Computed values

[MS2] B2 AlIr [Pm-3m], P = 2.5 GPa: mean Fermi velocity = 4.861 10⁵ m/s